DFT results

When CaGeTeSe in P2/m is calculated with WC (remark: doubtful: the cell and its end members may not have kept one structure), the mixing energy relative to CaGeTe2 and CaGeSe2 in the R-3m structure is 41.65 meV per atom.